Simulation summary

The (100) surface of lead scandium antimonate (Pb2ScSbO6) (Imm2) was studied in DFT-r2SCAN, where its ionization energy equals 6.11 eV.
In the lab, Co3Se4 (Fd-3m) shows a density of 6.17 g/cm³ (bornhardtite). Within r2SCAN+rVV10, spinel tricobalt tetraselenide is found to have a D_calc of 6.68 g/cm³, a formation energy with respect to competing phases of -21 meV/atom and a cohesive energy (E_coh) of 4.03 eV atom⁻¹.
NdNiSn (Pnma) (double counting: fixed, bands: pbesol, kelvin: 600) was studied in PBEsol+DMFT at 600 K with a fixed double counting, paramagnetic (remark: 4f levels left out; 4f moments left out), where its DMFT spectral gap in the paramagnetic state equals 0.0 eV, its effective mass enhancement from dynamical mean-field theory equals 1.20, its Sommerfeld coefficient γ per formula unit from DMFT equals 8.0 mJ/(mol K²), its largest dynamically screened local magnetic moment along a single axis in the paramagnetic phase (DMFT) equals 0.10 μB and its largest instantaneous local magnetic moment along one axis from DMFT equals 1.00 μB.
C1 F1 O3 Rb3 (R-3c) was studied in r2SCAN+rVV10, where its calculated direct band gap equals 4.27 eV.